| Crystal | Space group | Case | Functional | Remark | Energy of substitution [eV] |
|---|---|---|---|---|---|
| orthorhombic HgZnS2 | #33 | P_S defect (site 1 of 2), 1/16 substitution | optB88-vdW | doubtful: it includes the strain energy of another functional's geometry | 2.23 |
| monoclinic LiPbBr3 | #11 | Cu_Pb defect, 1/6 substitution | PET-OMat-S (machine-learned potential) | - | 2.24 |
| rutile SnO2 | #136 | Ta_Sn defect, 1/8 substitution | PET-MAD-S 1.6+D3(BJ) (machine-learned potential) | - | -3.67 |
| Bi2Sb2S3Se3 | - | P substituting for Sb (6-fold site) in a sheet, 1 in 12 | r2SCAN | doubtful: it includes the strain energy of another functional's geometry | 0.70 |
| monoclinic Mg2Cd3S3Te2 | #8 | As_S defect (site 2 of 3), 1/9 substitution | LDA | doubtful: it includes the strain energy of another functional's geometry | 1.90 |
| Ba2TlNbO6 | I4/m | In substituting for Tl, 1 in 4 | N12 | doubtful: it includes the strain energy of another functional's geometry | -2.57 |
| NiAs-type SnCu | - | Mo_Sn defect, 1/16 substitution | MACE-MPA-0 (machine-learned potential) | - | 2.54 |
| Pb7SnS8 | P4/mmm | P substituting for S (site 3 of 4), 1 in 16 | r2SCAN+rVV10 | doubtful | 1.93 |
| Cu3AsS4 | #215 | B-on-Cu substitution, 1/12 substitution | PET-OMat-S (machine-learned potential) | - | 0.01 |
| zinc-blende HgSe | F-43m | Sn substituting for Hg, 1 in 16 | r2SCAN | - | 0.37 |
| monoclinic TiSn2S2Se4 | #8 | Bi_Se defect (site 1 of 4), 1/12 substitution | HSE06+D3(BJ) | doubtful: it includes the strain energy of another functional's geometry | 1.34 |
| orthorhombic Ba2AuAg3Sn4 | #21 | K_Ba defect, 1/6 substitution | rev-vdW-DF2 | doubtful: it includes the strain energy of another functional's geometry | 1.60 |
| hexagonal CaSb | #189 | Bi_Sb defect (site 2 of 2), 1/18 substitution | r2SCAN | - | 0.35 |
| trigonal MgLaRu | #157 | Au_Ru defect (next to 3 La and 6 Mg), 1/9 substitution | HSE06 | - | -2.09 |
| trigonal AlSiCN | #156 | Bi_Si defect, 1/18 substitution | TM | doubtful: it includes the strain energy of another functional's geometry | 6.78 |
| tetragonal Ta2CrB2 | #127 | Mn_Cr defect, 1/6 substitution | r2SCAN | - | 0.13 |